Simulation summary

compound  space group  case  method  remark  E_form [eV atom⁻¹]
TiMg2GeN4  No. 31  -  DFT-LDA  doubtful: it includes the strain energy of another functional's geometry  -1.2
zeta-Sn3Cu10  No. 176  -  r2SCAN+SOC  doubtful: it includes the strain energy of another functional's geometry  0.0
Ta3TiMo2Pt2  I4mm  -  OFR2  doubtful: it includes the strain energy of another functional's geometry  -0.4
niobium tungsten sulfide (Nb2WS6)  No. 12  -  PET-MAD-S 1.6 (machine-learned potential)  doubtful: it includes the strain energy of another functional's geometry  -1.0
Ir3B2  Fdd2  -  DFT (PBEsol)  -  -0.2
gallium aluminum selenide (GaAlSe3)  No. 36  ultrathin sheet, 1-layer slab  r2SCAN+D3(BJ)  -  -0.8
SrPdF6  R-3m  -  SevenNet-l3i5 (machine-learned potential)  -  -2.3
chromium gallium nitride (Cr2GaN)  No. 160  -  DFT (PBEsol)  -  -0.4
hafnium zirconium titanium selenide (Hf2ZrTiSe8)  No. 3  -  SOGGA  doubtful: it includes the strain energy of another functional's geometry  -1.2
RbScTe2  P63/mmc  -  DFT (PBEsol)  -  -1.2
La2Cu3Si  P63/mmc  -  DFT (PBEsol)  -  -0.3
Ba2Mg5Ag5 intermetallic  No. 47  -  LAK  doubtful: it includes the strain energy of another functional's geometry  -0.1